First-principles data

Within r2SCAN+SOC, WNbSi4 (No. 129) is found to have a cell volume per atom of 14 Å^3/atom.

CoNi2Ga3 (P4/mmm) was studied in HSE06, where its cell volume per atom equals 12 Å^3/atom.